Computed values

We ran r²SCAN+rVV10 on (NH3OH)2SiF6·2H2O [C2/c] and found that its electron mass (at 2° from the normal to the ab plane) is 0.70 m_e, its electron mass (along b) is 0.92 m_e and its electron mass (at 2° from a) is 4.0 m_e.
We ran r²SCAN+rVV10 on radium iron selenide (RaFe2Se4) [I4/m] and found that its electron mass (in the ab plane) is 2.2 m_e and its electron mass (along c) is 3.0 m_e.